Calculated properties

a-InGaZnO4 (low density, 5.24 g/cc), In atom (bonded to 6 O; 3.86 Å from the defect) at an O vacancy (charge +2; the missing O was bonded to 2 In, 1 Ga and 1 Zn; nearest metals Zn at 1.9 Å, Ga at 2.0 Å, In at 2.3 Å, In at 3.1 Å and In at 3.6 Å) by r²SCAN (remark: not checked against measurements; a learned potential made the glass; includes a lasting rearrangement of the glass; without the cell's charged background, about 0.2 eV higher per unit of positive charge; with the core hole its sign may differ) -> initial-state In 1s core-level binding energy shift relative to the In average in the defect-free film 0.06 eV, initial-state indium 1s core-electron binding energy minus that of the same atom without the defect 0.12 eV
amorphous oxide with a metal composition of In:Ga:Zn = 3:2:1, In atom (with a share of the trapped electrons; neighbours O at 2.16, 2.28, 2.31 and 2.38 Å; nearest metal In at 2.89 Å; 5.52 Å from the defect) at interstitial H (charge -1; as a hydroxyl; nearest metals Ga at 2.3 Å, Zn at 2.5 Å, Ga at 2.6 Å, In at 2.8 Å and In at 2.8 Å) by r²SCAN (remark: not checked against measurements; a learned potential made the glass; metals trap two of the electrons, and in HSE06 such forms are almost never as stable as charge +1; includes a lasting rearrangement of the glass; without the cell's charged background, about 0.2 eV higher per unit of positive charge; with the core hole its sign may differ) -> initial-state In 1s core-level binding energy shift relative to the In average in the defect-free film 0.58 eV, initial-state indium 1s core-electron binding energy minus that of the same atom without the defect 0.08 eV
amorphous In-Ga-O with In:Ga = 3:1, In atom (bonded to 5 O and 1 H; to 6 O without the defect; 2.17 Å from the defect) at an O vacancy holding one H (charge +1; as H on metal; the missing O was bonded to 3 In; nearest metals In at 2.0 Å, In at 2.1 Å, In at 2.2 Å, In at 3.7 Å and In at 3.7 Å) by r²SCAN (remark: not checked against measurements; a learned potential made the glass; without the cell's charged background, about 0.2 eV higher per unit of positive charge; with the core hole its sign may differ) -> initial-state In 1s core-level binding energy shift relative to the In average in the defect-free film 0.13 eV, initial-state indium 1s core-electron binding energy minus that of the same atom without the defect 0.62 eV
amorphous oxide with a metal composition of In:Ga:Zn = 2:1:1, In atom (with a share of the trapped electrons; neighbours O at 2.16, 2.17 and 2.38 Å; nearest metal Zn at 2.71 Å; 5.19 Å from the defect) at interstitial H (charge -1; as a hydroxyl; nearest metals In at 2.5 Å, In at 2.7 Å, Zn at 2.8 Å, Zn at 2.8 Å and In at 2.9 Å) by r²SCAN (remark: not checked against measurements; a learned potential made the glass; the structure isn't a minimum in HSE06; metals trap two of the electrons, and in HSE06 such forms are almost never as stable as charge +1; includes a lasting rearrangement of the glass; without the cell's charged background, about 0.2 eV higher per unit of positive charge; with the core hole its sign may differ) -> initial-state In 1s core-level binding energy shift relative to the In average in the defect-free film 0.24 eV, initial-state indium 1s core-electron binding energy minus that of the same atom without the defect 0.60 eV
amorphous oxide with a metal composition of In:Ga:Zn = 4:1:1, In atom (bonded to 6 O; 3.21 Å from the defect) at an O vacancy holding two H (charge +2; as one H on metal and a hydroxyl; the missing O was bonded to 4 In; nearest metals In at 2.1 Å, In at 2.2 Å, In at 2.3 Å, In at 2.7 Å and In at 3.6 Å) by r²SCAN (remark: not checked against measurements; a learned potential made the glass; includes a lasting rearrangement of the glass; without the cell's charged background, about 0.2 eV higher per unit of positive charge; with the core hole its sign may differ) -> initial-state In 1s core-level binding energy shift relative to the In average in the defect-free film 0.05 eV, initial-state indium 1s core-electron binding energy minus that of the same atom without the defect 0.11 eV
amorphous oxide with a metal composition of In:Ga:Zn = 5:1:3, In atom (bonded to 6 O; 3.24 Å from the defect) at an O vacancy holding one H (charge +1; as H on metal; the missing O was bonded to 3 In and 1 Ga; nearest metals Ga at 1.8 Å, In at 2.2 Å, In at 2.3 Å, In at 2.3 Å and In at 3.4 Å) by r²SCAN (remark: not checked against measurements; a learned potential made the glass; without the cell's charged background, about 0.2 eV higher per unit of positive charge; with the core hole its sign may differ) -> initial-state In 1s core-level binding energy shift relative to the In average in the defect-free film 0.11 eV, initial-state indium 1s core-electron binding energy minus that of the same atom without the defect 0.04 eV
amorphous oxide with a metal composition of In:Ga:Zn = 4:2:3, In atom (bonded to 5 O; 2.71 Å from the defect) at interstitial H (charge -1; as a hydroxyl; nearest metals In at 2.6 Å, In at 2.7 Å, In at 3.0 Å, Zn at 3.0 Å and In at 3.2 Å) by r²SCAN (remark: not checked against measurements; a learned potential made the glass; metals trap two of the electrons, and in HSE06 such forms are almost never as stable as charge +1; without the cell's charged background, about 0.2 eV higher per unit of positive charge; with the core hole its sign may differ) -> initial-state In 1s core-level binding energy shift relative to the In average in the defect-free film 0.08 eV, initial-state indium 1s core-electron binding energy minus that of the same atom without the defect 0.17 eV
amorphous In2O3, In atom (bonded to 6 O; 2.29 Å from the defect) at an O vacancy (charge +2; the missing O was bonded to 4 In; nearest metals In at 2.1 Å, In at 2.2 Å, In at 2.3 Å, In at 2.7 Å and In at 3.5 Å) by r²SCAN (remark: not checked against measurements; a learned potential made the glass; the structure isn't a minimum in HSE06; includes a lasting rearrangement of the glass; without the cell's charged background, about 0.2 eV higher per unit of positive charge; with the core hole its sign may differ) -> initial-state In 1s core-level binding energy shift relative to the In average in the defect-free film 0.26 eV, initial-state indium 1s core-electron binding energy minus that of the same atom without the defect 0.20 eV
amorphous In-Ga-Zn oxide (In:Ga:Zn = 1:3:2), In atom (bonded to 5 O; 3.98 Å from the defect) at an O vacancy holding two H (charge +2; as one H on metal and a hydroxyl; the missing O was bonded to 2 In, 1 Ga and 1 Zn; nearest metals Ga at 1.7 Å, In at 2.2 Å, Zn at 2.6 Å, In at 2.7 Å and Ga at 3.7 Å) by r²SCAN (remark: not checked against measurements; a learned potential made the glass; without the cell's charged background, about 0.2 eV higher per unit of positive charge; with the core hole its sign may differ) -> initial-state In 1s core-level binding energy shift relative to the In average in the defect-free film 0.36 eV, initial-state indium 1s core-electron binding energy minus that of the same atom without the defect 0.04 eV
amorphous In-Ga-Zn oxide (In:Ga:Zn = 3:1:2), In atom (with a share of the trapped electrons; neighbours O at 2.05, 2.18, 2.23 and 2.25 Å; nearest metal In at 2.88 Å; 5.35 Å from the defect) at interstitial H (charge -1; as a hydroxyl; nearest metals Zn at 2.3 Å, Zn at 2.5 Å, In at 2.8 Å, In at 2.8 Å and Zn at 2.9 Å) by r²SCAN (remark: not checked against measurements; a learned potential made the glass; it may ionize in a larger cell; metals trap two of the electrons, and in HSE06 such forms are almost never as stable as charge +1; without the cell's charged background, about 0.2 eV higher per unit of positive charge; with the core hole its sign may differ) -> initial-state In 1s core-level binding energy shift relative to the In average in the defect-free film -0.06 eV, initial-state indium 1s core-electron binding energy minus that of the same atom without the defect 0.16 eV
amorphous oxide with a metal composition of In:Ga:Zn = 10:1:1, In atom (with a share of the trapped electrons; neighbours O at 2.07, 2.17 and 2.32 Å; nearest metal Zn at 2.65 Å; 2.45 Å from the defect) at interstitial H (charge -1; as a hydroxyl; nearest metals In at 2.4 Å, In at 2.5 Å, In at 2.6 Å, In at 2.9 Å and In at 3.1 Å) by r²SCAN (remark: not checked against measurements; a learned potential made the glass; it may ionize in a larger cell; metals trap two of the electrons, and in HSE06 such forms are almost never as stable as charge +1; without the cell's charged background, about 0.2 eV higher per unit of positive charge; with the core hole its sign may differ) -> initial-state In 1s core-level binding energy shift relative to the In average in the defect-free film 0.31 eV, initial-state indium 1s core-electron binding energy minus that of the same atom without the defect 0.12 eV